DFT-PBEsol predicts that the (100) surface of RbNbAsO5Cl [P4/nmm] (6.7 Å film) has an E_vac − E_CBM of 3.5 eV.